Computed values

DFT (PBEsol) predicts that Cs3SbO4 in Imm2 has a me* of 0.42 m0.